First-principles data

tetragonal MnCuZnAl in P4mm, under an applied pressure of 8 GPa / RPBE / magnetic moment: 0.60 μB/atom
Mn3Ni3AsP2 in P-6, +2.4% biaxial strain in the (0001) plane / PBEsol / magnetic moment: 0.77 μB/atom
cubic PrO$_2$, under an applied pressure of 4 GPa / LDA / magnetic moment: 0.33 μB/atom
spinel iron chromium sulfide in Fd$\bar{3}$m, under an applied pressure of 8 GPa / vdW-DF-cx / magnetic moment: 0.29 μB/atom; vs experimental value: FeCr2S4 (spinel, Fd-3m) at ambient pressure: saturation moment per atom = 0.227 μB